Computed values

Ga3BP4 (Pmm2) | r2SCAN | m_e* 0.39 m₀
Cs2SnZn2Te4 (C2/m) | PBEsol (remark: doubtful) | m_e* 0.36 m₀
Sn3Pt2S10 (C2/m), free-standing 2D crystal, layer number N = 1 | LDA (remark: doubtful) | m_e* 0.55 m₀
SrCu2Se2 (P-3m1) | TASK | m_e* 0.18 m₀
PbBiSbO6 (P312) | HSE06 | m_e* 0.43 m₀
MgCdSe2 (P-4m2) | vdW-DF3-opt1 | m_e* 0.13 m₀
Ti3Fe5RuSi3 (Imm2) | rev-vdW-DF2 (remark: doubtful: the gap is so narrow that the bands may be inverted) | m_e* 1.65 m₀
CdSnCl6 (R-3) | revTPSS | m_e* 0.50 m₀